Simulation summary

r2SCAN meta-GGA predicts that Ga3InFe2Mn2 (space group Fmmm) (remark: not the ground state) has a density of states within about 0.4 eV of the Fermi level of 0.443 states/eV per atom, a spin polarisation near the Fermi level of -12.49 % and a largest spin moment on one atom of 3.570 μB.
r2SCAN meta-GGA predicts that CdPtBa (space group Cmcm) has a density of states within about 0.4 eV of the Fermi level of 0.432 states/eV per atom and a highest zone-centre vibration of the computed cell of 144.2 cm⁻¹.
WC predicts that InMg3Ni2Rh2 (space group Fmmm) has a density of states within about 0.4 eV of the Fermi level of 0.319 states/eV per atom.
HSE06+D3(BJ) predicts that Mo3TaSe7Te (space group P3m1) (at 1.5 GPa) has a density of states within about 0.4 eV of the Fermi level of 0.178 states/eV per atom.
SCAN gives BiSc4Sb3Se4 (space group I4mm) a density of states within about 0.4 eV of the Fermi level of 0.446 states/eV per atom.
DFT (PBEsol) gives NiCoLa2Se6 (space group R-3) a density of states within about 0.4 eV of the Fermi level of 0.624 states/eV per atom.
DFT (PBEsol) gives Sn7Ge4Si (space group P3m1) (under biaxial strain of +2.4% in the (0001) plane, other dimensions fixed) a density of states within about 0.4 eV of the Fermi level of 0.140 states/eV per atom, an energy relative to the unstrained cell of 11.71 meV/atom and a mean in-plane stress, positive in tension of 2.533 GPa.
HSE06 hybrid DFT predicts that PdFrH2 (space group Cmcm) has a density of states within about 0.4 eV of the Fermi level of 0.155 states/eV per atom.